- RhPdIn2 (Fm-3m, no. 225): LDA bulk elastic modulus 173 GPa